zinc-blende AlAs (space group F-43m), Li migration by the interstitial mechanism, path: the lowest for long-range travel, charge +1
functional: HSE06
remark: not checked against measurements
migration barrier: 0.66 eV
migration volume (positive if pressure raises the barrier): 2.2 Å3
biaxial strain sensitivity of the activation energy for migration, (001) plane, tension positive: -11 meV/%
minimum strain derivative of the migration barrier over orientations, uniaxial stress along [110] (tensile strain positive): -14 meV/%
upper limit over orientations of the slope of hopping barrier versus tensile strain, uniaxial loading along [110]: 3 meV/%